Calculated properties

HISS run on TaTi2SiC4 (P3m1), -4.5% biaxial strain in the (10-10) plane, other dimensions held finished: calculated E_gap = 0.0 eV
DFT (PBEsol) run on YbScRh2Te2 (P-4m2), +1% biaxial strain in the (001) plane (remark: 4f levels left out) finished: calculated E_gap = 0.0 eV
HSE06 hybrid DFT run on Ga7AsSb6 (I-4m2) finished: calculated E_gap = 0.7 eV
HSE03 run on A15 Mo3Pt finished: calculated E_gap = 0.0 eV [expt.: band gap 0 eV (A15, a metal, no gap)]